First-principles data

crystal & symmetry & system & theory & remark & result & experiment \\
\hline
Zn4Cd2STe5 & P1, No. 1 & - & HSE & - & calculated largest E_g near the Fermi energy 1.786 eV; calculated ε(lowest unoccupied) − ε(highest occupied) 1.786 eV & - \\
GaBaNaF6 & P312, No. 149 & - & HSEsol & - & calculated largest E_g near the Fermi energy 8.366 eV; calculated ε(lowest unoccupied) − ε(highest occupied) 8.366 eV & - \\
GeSi13 & Cm, No. 8 & As_Si (site 7 of 7), 1/65 substitution & r²SCAN & - & calculated largest E_g near the Fermi energy 0.662 eV; calculated ε(lowest unoccupied) − ε(highest occupied) 0.000 eV & - \\
Sn2Be2PAs3 & C2, No. 5 & Pb_Sn, x_Pb = 25% & HSE & - & calculated largest E_g near the Fermi energy 0.755 eV; calculated ε(lowest unoccupied) − ε(highest occupied) 0.755 eV & - \\
gamma-InSe & R3m & Nb substituting for In (site 2 of 2), 1 in 14 & r2SCAN0 & - & calculated largest E_g near the Fermi energy 2.114 eV; calculated ε(lowest unoccupied) − ε(highest occupied) 2.114 eV; total magnetization of the cell 2 Bohr magnetons; maximum spin magnetic moment on a single atom 1.391 Bohr magnetons & undoped InSe (γ, R3m): band gap = 1.26 eV (single crystal, 300 K, direct) \\
AgCaAsO4 & I-4, No. 82 & - & GW (G0W0 from r2SCAN) & - & calculated largest E_g near the Fermi energy 3.922 eV; calculated ε(lowest unoccupied) − ε(highest occupied) 3.922 eV & - \\
Mg3Zn5S5Se3 & P3m1 & neutral Se vacancy (site 1 of 3), 64-atom cell & GGA-PBEsol & - & calculated largest E_g near the Fermi energy 1.367 eV; calculated ε(lowest unoccupied) − ε(highest occupied) 1.367 eV & - \\
Rb2NaRhBr6 & P-3m1 & neutral Rb vacancy, 30-atom cell & DD-PBE0 & doubtful: the k-mesh, or the interpolation on it, may be too coarse & calculated largest E_g near the Fermi energy 1.690 eV; calculated ε(lowest unoccupied) − ε(highest occupied) 1.690 eV & - \\
AgScNa2Cl6 & R3, No. 146 & Cl_i×, 30-site supercell & DFT-LDA & - & calculated largest E_g near the Fermi energy 2.488 eV; calculated ε(lowest unoccupied) − ε(highest occupied) 0.117 eV & - \\
ZnSnPAs & I212121 & Cd substituting for Zn, 1 in 8 & HSE & - & calculated largest E_g near the Fermi energy 1.091 eV; calculated ε(lowest unoccupied) − ε(highest occupied) 1.091 eV & - \\
Ag2PdF5 & P-1, No. 2 & V_F× (site 3 of 3), 32-site supercell & LC-ωPBE & doubtful & calculated largest E_g near the Fermi energy 7.579 eV & - \\
silicon ditelluride & - & Al_Si in a sheet, 1/8 substitution & GGA-PBEsol & - & calculated largest E_g near the Fermi energy 0.876 eV; calculated ε(lowest unoccupied) − ε(highest occupied) 0.000 eV & - \\
SiO2 & C2/c & V substituting for Si (site 1 of 2), 4.17% V & r²SCAN & doubtful & calculated largest E_g near the Fermi energy 3.069 eV & undoped SiO2 (amorphous, fused silica): band gap = 8.9 eV \\
USrSe2O8 & P-1, No. 2 & F_O (site 5 of 8), 1/16 substitution & HISS & doubtful & calculated largest E_g near the Fermi energy 3.068 eV & - \\
InIrMg2O6 & R3, No. 146 & Ru_Ir, 1/4 substitution & LC-ωPBE & not the ground state & calculated largest E_g near the Fermi energy 6.934 eV; calculated ε(lowest unoccupied) − ε(highest occupied) 6.934 eV; total magnetization of the cell 9 Bohr magnetons; maximum spin magnetic moment on a single atom 1.970 Bohr magnetons & - \\
P2S7 & P-1, No. 2 & Sb_S (site 3 of 7), 1/28 substitution & GW (G0W0 from r2SCAN) & - & calculated largest E_g near the Fermi energy 2.052 eV; calculated ε(lowest unoccupied) − ε(highest occupied) 2.052 eV & - \\
chalcopyrite-type CuPN2 & - & - & HSE & - & calculated largest E_g near the Fermi energy 3.336 eV; calculated ε(lowest unoccupied) − ε(highest occupied) 3.336 eV & - \\
NbTaLa2O8 & P2, No. 3 & P_O (site 1 of 4), x_P = 6.25% & DD-r2SCANH & doubtful & calculated largest E_g near the Fermi energy 2.026 eV & - \\
MgCdS2 & P3m1 & - & r²SCAN & - & calculated largest E_g near the Fermi energy 2.328 eV; calculated ε(lowest unoccupied) − ε(highest occupied) 2.328 eV & - \\
HfSnO4 & I-4m2 & neutral Hf vacancy, 30-atom cell & HSE & - & calculated largest E_g near the Fermi energy 2.252 eV; calculated ε(lowest unoccupied) − ε(highest occupied) 0.000 eV; total magnetization of the cell 4 Bohr magnetons; maximum spin magnetic moment on a single atom 0.726 Bohr magnetons & - \\
Al3GaInN5 & Cm, No. 8 & V_N× (next to 2 Al and 2 Ga), 30-site supercell & HSE & doubtful: the run may have ended in a false, metastable or unconverged electronic or spin state & calculated largest E_g near the Fermi energy 2.875 eV; calculated ε(lowest unoccupied) − ε(highest occupied) 0.000 eV; total magnetization of the cell 0.000 Bohr magnetons; maximum spin magnetic moment on a single atom 0.000 Bohr magnetons & - \\
Mn3Nb6O11 & P-3m1, No. 164 & Ar_i×, 40-site supercell & GW (G0W0 from r2SCAN) & not the ground state & calculated largest E_g near the Fermi energy 0.940 eV; calculated ε(lowest unoccupied) − ε(highest occupied) 0.940 eV & - \\
CdZn11S2Se10 & P1, No. 1 & near configuration & HISS & - & calculated largest E_g near the Fermi energy 2.797 eV; calculated ε(lowest unoccupied) − ε(highest occupied) 2.797 eV & - \\
Zn8K4SrRb11Ge8 & Cm, No. 8 & - & r2SCAN+rVV10 & doubtful & calculated largest E_g near the Fermi energy 0.449 eV & - \\